Computed values

Al$_4$Cu$_2$Ag [#107], (100)-oriented surface, film thickness 6.9 Å by PET-MAD-S 1.6 (machine-learned potential) (remark: doubtful: the cell's symmetry or starting geometry may have kept it from a lower structure) → surface formation energy 1.29 J/m^2
SiN$_2$ [#205], Mg dopant on a Si site ($\mathrm{Mg_{Si}}$), 1 of 16 replaced by r2SCAN → ΔE$_{sub}$ 4.64 eV
Zn$_3$Hg$_3$Se$_2$Te$_4$ [#25], neutral Hg-site vacancy ($\mathrm{V_{Hg}}$) (site 2 of 3), supercell of 24 atoms by r2SCAN → computed widest band gap in the vicinity of the Fermi level 0.742 eV, computed electronic gap between occupied and empty levels 0.742 eV
SnPdSe$_4$ [#10] by HSE06+D3(BJ) → computed band gap E$_g$ 0.00 eV
FeNb$_5$ [#123] by r2SCAN → average DOS within approximately ±0.4 eV of the Fermi level 0.996 states/eV per atom, spin polarization near E$_F$ 7.38 %, largest local magnetic moment (spin contribution) 2.021 μB
V$_2$TiHf$_2$Se$_{10}$ [#164], neutral vanadium-on-Hf antisite defect, supercell of 45 atoms by rVV10 → average nearest-neighbor outward relaxation at the defect site -0.094 Å, maximum host-atom displacement 0.102 Å
AlCuFe [#129], (100)-oriented surface, film thickness 5.8 Å by r2SCAN → surface formation energy 2.00 J/m^2
SnAg$_2$Te$_3$ [#36], (110)-oriented surface, film thickness 20.2 Å by GAM → ionisation energy 4.86 eV